{"compound": "PbSi2CGe2", "space_group": "P3m1", "system": "+1.6% biaxial strain in the (0001) plane, other dimensions held", "method": "rVV10", "mean distance to the nearest neighbour [Å]": 2.297, "shortest distance from Ge to its first shell of neighbours [Å]": 2.403, "longest distance from Ge to its first shell of neighbours [Å]": 2.516}
{"compound": "rhombohedral RhLiO2", "space_group": "R-3m, rhombohedral", "system": "on the lattice of LiCoO2", "method": "PBEsol", "mean distance to the nearest neighbour [Å]": 1.987, "mean distance from the Rh site to its 6 nearest neighbours [Å]": 2.001}